Simulation summary

## Ba3Sc2O6 [I4/mmm]
DFT-r2SCAN results
remark: without LO-TO splitting
top optical phonon: 636 cm⁻¹

## ordered Hg0.5Zn0.5S [Pmn21]
HSE06 + SOC results
undoped Seebeck coefficient (a, 900 K): -257 μV/K
undoped Seebeck coefficient (b, 900 K): -823 μV/K
undoped Seebeck coefficient (c, 900 K): -604 μV/K